Compound  Symmetry  Functional  Remark  Hole mass (harmonic mean over directions) [m_e]
SrCaAsI  Pmm2  DFT-r2SCAN  -  0.907
Ba₃B₂N₄  P2₁2₁2₁  r2SCAN+D3(BJ)  doubtful  3.754
VGaC₂  P6₃mc  DFT-r2SCAN  -  0.473
Ta₂InLuO₈  P2  DFT-r2SCAN  doubtful  1.577